DFT results

When Ag2B2Se3S [C2] is calculated with r²SCAN, the electrons per atom (filled shells, Ag 4d) is 9.9, the band centre from the valence band top (filled shells, Ag 4d) is -3.41 eV, the electrons per atom (filled shells, B 2p) is 2.3, the electrons per atom (filled shells, Se 4p) is 4.4, the band centre from the valence band top (filled shells, Se 4p) is -3.34 eV and the electrons per atom (filled shells, S 3p) is 4.4. When orthorhombic nickel manganese oxide (NiMn$_{2}$O$_{4}$) [#43] is calculated with r2SCAN+U, the electrons per atom (filled shells, Ni 3d) is 8.1, the band centre from the valence band top (filled shells, Ni 3d) is -3.76 eV, the electrons per atom (filled shells, Mn 3d) is 4.9, the band centre from the valence band top (filled shells, Mn 3d) is -3.73 eV, the electrons per atom (filled shells, O 2p) is 5.1 and the band centre from the valence band top (filled shells, O 2p) is -3.80 eV. We ran r²SCAN on triclinic Ca$_{2}$TiSnSi$_{2}$O$_{10}$ [#2] and found that its electrons per atom (filled shells, Ti 3d) is 1.9, its band centre from the valence band top (filled shells, Ti 3d) is -2.93 eV, its electrons per atom (filled shells, Sn 5s) is 0.6, its band centre from the valence band top (filled shells, Sn 5s) is -6.68 eV, its electrons per atom (filled shells, Sn 5p) is 0.9 and its band centre from the valence band top (filled shells, Sn 5p) is -4.11 eV. We ran r2SCAN+rVV10 on rhombohedral indium selenide (In$_{3}$Se) [#166] and found that its electrons per atom (filled shells, In 5s) is 1.3, its band centre from the Fermi level (filled shells, In 5s) is -5.03 eV, its electrons per atom (filled shells, In 5p) is 1.6, its electrons per atom (filled shells, Se 4p) is 4.4 and its band centre from the Fermi level (filled shells, Se 4p) is -3.84 eV. When triclinic potassium yttrium plutonium oxide (K$_{4}$YPu$_{3}$O$_{12}$) [#2] is calculated with r2SCAN+U, the electrons per atom (filled shells, K 3p) is 6.0, the band centre from the valence band top (filled shells, K 3p) is -12.34 eV, the electrons per atom (filled shells, Y 4d) is 1.1, the band centre from the valence band top (filled shells, Y 4d) is -3.18 eV, the electrons per atom (filled shells, Pu 6d) is 1.6 and the band centre from the valence band top (filled shells, Pu 6d) is -3.48 eV. When rhombohedral CmSb$_{5}$O$_{12}$ [#166] is calculated with r²SCAN, the electrons per atom (filled shells, Sb 5p) is 1.2, the band centre from the valence band top (filled shells, Sb 5p) is -3.90 eV, the electrons per atom (filled shells, O 2p) is 5.0 and the band centre from the valence band top (filled shells, O 2p) is -2.47 eV. We ran r2SCAN+rVV10 on tetragonal barium strontium bismuth oxide (BaSr$_{3}$Bi$_{2}$O) [#107] and found that its electrons per atom (filled shells, Ba 5p) is 6.0, its band centre from the valence band top (filled shells, Ba 5p) is -13.55 eV, its electrons per atom (filled shells, Bi 6s) is 1.8, its band centre from the valence band top (filled shells, Bi 6s) is -9.67 eV, its electrons per atom (filled shells, Bi 6p) is 4.9 and its band centre from the valence band top (filled shells, Bi 6p) is -1.14 eV. We ran r2SCAN+rVV10 on Cu2SeBr3 [C2/m] and found that its electrons per atom (filled shells, Cu 3d) is 9.6, its band centre from the Fermi level (filled shells, Cu 3d) is -1.92 eV, its electrons per atom (filled shells, Se 4p) is 4.1, its band centre from the Fermi level (filled shells, Se 4p) is -3.92 eV, its electrons per atom (filled shells, Br 4p) is 5.4 and its band centre from the Fermi level (filled shells, Br 4p) is -2.77 eV. We ran r²SCAN on orthorhombic plutonium aluminum boride (PuAlB$_{4}$) [#55] and found that its electrons per atom (filled shells, B 2p) is 2.4 and its band centre from the Fermi level (filled shells, B 2p) is -4.31 eV. We ran r²SCAN on rhombohedral potassium lead chromium oxide (K$_{2}$PbCr$_{2}$O$_{8}$) [#166] and found that its electrons per atom (filled shells, Cr 3d) is 3.9, its band centre from the valence band top (filled shells, Cr 3d) is -3.64 eV, its electrons per atom (filled shells, O 2p) is 4.7 and its band centre from the valence band top (filled shells, O 2p) is -2.06 eV. We ran r²SCAN on orthorhombic Ga(SH)S [#33] and found that its electrons per atom (filled shells, Ga 4s) is 1.0, its band centre from the valence band top (filled shells, Ga 4s) is -7.35 eV, its electrons per atom (filled shells, Ga 4p) is 1.6, its electrons per atom (filled shells, H 1s) is 0.5, its band centre from the valence band top (filled shells, H 1s) is -5.40 eV and its electrons per atom (filled shells, S 3p) is 4.6. When monoclinic calcium bismuth technetium oxide (CaBi$_{2}$TcO$_{6}$) [#14] is calculated with r²SCAN, the electrons per atom (filled shells, O 2p) is 5.0 and the band centre from the valence band top (filled shells, O 2p) is -3.67 eV.